orthorhombic B₄BiAsSb₂ (space group Amm2), ε_biax = -0.8% in the (001) plane by DFT-LDA -> median optical transition energy E_med 4.562 eV
chalcopyrite MgSiAs₂ (space group I4̄2d) by optB86b-vdW -> median optical transition energy E_med 3.872 eV
Bi4Ti3O12 (space group I4/mmm) by DFT (PBEsol) -> median optical transition energy E_med 5.350 eV
orthorhombic HfSeTe (space group I2₁2₁2₁) by DFT (PBEsol) -> median optical transition energy E_med 3.688 eV